First-principles data

crystal; space group; case; method; result
AlP; P-6m2; at 2 GPa; DFT-LDA; "density of states within about 0.2 eV of the Fermi energy 0.315 states/eV per atom; mean Fermi velocity ⟨vF⟩ 11.41 10⁵ m/s; enthalpy relative to the P63/mmc phase -231.9 meV/atom"
PtNi3Si4; Pm; +0.5% (001) biaxial strain; GGA-PBE; "density of states within about 0.2 eV of the Fermi energy 0.282 states/eV per atom; elastic strain energy 0.534 meV/atom; direction-averaged in-plane stress σip (positive for tension) 1.395 GPa"
Mn2CoPt; P4/mmm; using the Mn2CoNi cell parameters; GGA-PBEsol; "density of states within about 0.2 eV of the Fermi energy 0.794 states/eV per atom; mean Fermi velocity ⟨vF⟩ 3.186 10⁵ m/s; spin polarization around the Fermi energy 28.64 %; highest spin moment of any atom 3.166 Bohr magnetons"
CoAgSi2; Pmn21; using the CoAgGe2 cell parameters; r²SCAN; density of states within about 0.2 eV of the Fermi energy 0.409 states/eV per atom